Calculated properties

| compound | system | theory | dipole moment [D] |
|---|---|---|---|
| gaseous Pd(OH)(dmap) | name: (1-dimethylamino-2-propoxo)(hydroxo)palladium | ωB97M-V without VV10//ωB97X-D3(BJ) | 4.59 |